Calculated properties

formula; system; theory; smallest bond length d(Rh–Rh) [angstrom]; longest Rh–Rh bond [angstrom]; substrate–adsorbate bond distance d(Rh–F) [angstrom]
adsorbate-free Rh (111) facet; "surface Rh atom (bonded to 9 Rh, and to F of the adsorbate; 0.1 Å above the adsorbate-free surface's top heavy atom; one of 4 alike) beside intact adsorbed MoF6, coverage 1.01 per nm²"; r2SCAN+rVV10; 2.66; 2.72; 2.21